Calculated properties

wurtzite AlN with Y on 8.33% of the cation sites, (0001) film at -2% biaxial strain, one quasi-random Al44Y4N48 cell, uniform polarization reversal through the layered hexagonal structure by LDA => Psp (half the switching charge along c) 138.7 μC cm⁻²